Computed values

Crystal  Symmetry  Case  Theory  Remark  Result  measured
Al2 O7 Sb2 Sr1  R-3, No. 148  -  HSE  -  calculated E_gap 4.44 eV  -
MnGa2O4  Fd-3m  -  r²SCAN+rVV10  -  largest local moment 3.97 Bohr magnetons; saturation magnetization 0.00 T; energy by which FM order is favored over the best competing order -36 meV per magnetic atom  ordered moment 3.6 μB (spinel, for Mn, Mn2+ on tetrahedral A sites, neutron diffraction)
Mn1 Ni7  P4/mmm, No. 123  (100) surface plane  r²SCAN  -  γ_surf 2.45 J/m²  -
B3 Mn2  Cmcm, No. 63  -  r²SCAN  -  modulus of elasticity in shear 161 GPa; Young modulus 368 GPa  -
rock-salt CaS  Fm-3m, No. 225  -  HSE  -  ΔH_f -2.33 eV atom⁻¹  formation enthalpy -482 kJ/mol (cubic)
Ba8 Ca1 F32 Ni7  P1, No. 1  -  r²SCAN+U  the magnetic order is undecided  largest local moment 1.74 Bohr magnetons; saturation magnetization 0.03 T; energy by which FM order is favored over the best competing order -24 meV per magnetic atom  -
Ag1 Ba2 Ga7  P-4m2, No. 115  (103) surface plane  r²SCAN  -  γ_surf 0.79 J/m²  -
Ga6 S7  P21/m, No. 11  (10-2) surface plane  r²SCAN+rVV10  perhaps lowered by a distortion  γ_surf 0.38 J/m²  -